First-principles data

the aqueous cleavage of the Ge-Ge bond of Ge(GeH3)(OH)2-GeH3 (a cluster model of germanium) by OH⁻ (2 further explicit waters, etchant at 1 mol/L, associative path) was studied in ωB97M-V/C-PCM//B3LYP-D4 (remark: this method missed its lab check; ωB97M-V's barriers for Ge and SiGe are far above those from measured etch rates), where its activation free energy at 25 °C (largest rise from the reactants or any earlier minimum) equals 50.8 kJ/mol and its log10 k (Eyring, per bond, k in s⁻¹, 25 °C, 1 M etchant) equals 3.9.
Within binary-encounter-Bethe (BEB) theory on G0W0 levels//ωB97X-D3(BJ), gaseous SiCl2(NiPr2) (name: dichloro(diisopropylamido)silicon) (remark: not checked against measurements) is found to have an electron-impact ionisation rate coefficient for Maxwellian electrons at kT = 2 eV of 7.4e-16 m³/s, an electron-impact ionisation rate coefficient for Maxwellian electrons at kT = 3 eV of 5.9e-15 m³/s, an electron-impact ionisation rate coefficient for Maxwellian electrons at kT = 5 eV of 3.9e-14 m³/s and an electron-impact ionisation rate coefficient for Maxwellian electrons at kT = 10 eV of 2.1e-13 m³/s.
An interstitial chlorine atom in Al4AsSb3 in No. 215 (atomically ordered alloy) was studied in DFT-HSE06 (remark: a lower state may be missing; spin-orbit coupling matters here, and is left out; this method missed its lab check), where its (+1/-1) CTL above the VBM equals 0.52 eV and its (+1/-1) CTL below the CBM equals 0.90 eV.
The ligand transfer F* + Al(C2H5)3 → C2H5* + AlF(C2H5)2, which hands C2H5 to a top Sc atom (originally bonded to 5 F) on fivefold site of ScF3(100) (periodic surface cell, 1.62 nm² in area) was studied in ωB97M-V//r²SCAN+rVV10 (remark: not checked against measurements; the product has a lower form), where its overall reaction energy, separated reactants to separated products equals 1.20 eV and its desorption energy (E_des) of the gas-phase product equals 2.26 eV.